{"formula": "In3N8Sc5", "sg": "Pmm2", "xc": "GGA-PBE", "longest distance from N to its first shell of neighbours [Å]": 2.353}
{"formula": "GeMgNP", "sg": "P3m1", "case": "[11-20] axis strained uniaxially by -1%", "xc": "GGA-PBEsol", "mean transverse strain [%]": 0.215}
{"formula": "RhCo2Al6", "sg": "P4/mmm", "case": "at 4 GPa", "xc": "DFT-LDA", "density of states within about 0.2 eV of the Fermi level [states/eV per atom]": 0.428}
{"formula": "S3Se5W4", "sg": "Pm", "xc": "PBE+D3(BJ)", "shortest distance from S to its first shell of neighbours [Å]": 2.404, "longest distance from S to its first shell of neighbours [Å]": 2.416}
{"formula": "Al4TeSeS2", "sg": "P3m1", "case": "+2% uniaxial strain along [11-20]", "xc": "PBE+D3(BJ)", "mean transverse strain [%]": -0.493}
{"formula": "Br5EuGd", "sg": "C2/c", "xc": "PBE+U", "lattice constant a [Å]": 5.825, "lattice constant b [Å]": 20.11, "lattice constant c [Å]": 7.221, "β of the conventional cell [°]": 95.00}
{"formula": "LuO6ScTi2", "sg": "P-3m1", "xc": "GGA-PBE", "density of states within about 0.2 eV of the Fermi level [states/eV per atom]": 0.499, "spin polarisation near the Fermi level [%]": 47.34, "largest spin moment on one atom [μB]": 0.250}
{"formula": "SeSr", "sg": "Fm-3m", "case": "shear strain of +2.4% between the [001] and [110] directions", "xc": "r²SCAN", "hole mass (harmonic mean over directions) [m_e]": 0.471, "energy relative to the unstrained cell [meV/atom]": 1.351, "shear stress [GPa]": 0.555}
{"formula": "Si5Sn3", "sg": "P3m1", "xc": "PET-OMAD-S (machine-learned potential)", "shear modulus (Hill average) [GPa]": 33.09, "Young's modulus (Hill average) [GPa]": 84.47, "elastic constant C11 [GPa]": 108.6, "elastic constant C12 [GPa]": 45.06, "elastic constant C13 [GPa]": 31.83, "elastic constant C33 [GPa]": 132.6}
{"formula": "AlGaN2", "sg": "P3m1", "xc": "HSE06@PBE", "theoretical band gap [eV]": 3.65}
{"formula": "WNbS3Se", "sg": "P3m1", "case": "on the lattice of WVS3Se", "xc": "PBE+D3(BJ)", "density of states within about 0.2 eV of the Fermi level [states/eV per atom]": 0.483}
{"formula": "Pd5SeZn", "sg": "P4/mmm", "xc": "r²SCAN+rVV10", "energy of formation [eV/atom]": -0.35}
{"formula": "BaMoP2O8", "sg": "C2/m", "xc": "DFT-LDA", "remark": "doubtful", "density of states within about 0.4 eV of the Fermi level [states/eV per atom]": 0.264, "spin polarisation near the Fermi level [%]": 90.22}
{"formula": "Bi2Ni2SrTi", "sg": "R3m", "case": "+1.6% biaxial strain in (0001), no Poisson relaxation", "xc": "DFT-LDA", "remark": "doubtful", "density of states within about 0.2 eV of the Fermi level [states/eV per atom]": 0.239}
{"formula": "Co5Si8Tm9", "sg": "Immm", "xc": "GGA-PBE", "lattice constant a [Å]": 4.067, "lattice constant b [Å]": 8.905, "lattice constant c [Å]": 21.94}
{"formula": "CaCdGeP2", "sg": "P63mc", "case": "[11-20] axis strained uniaxially by +1%", "xc": "GGA-PBEsol", "energy relative to the unstrained cell [meV/atom]": 0.283, "uniaxial stress, positive in tension [GPa]": 0.511}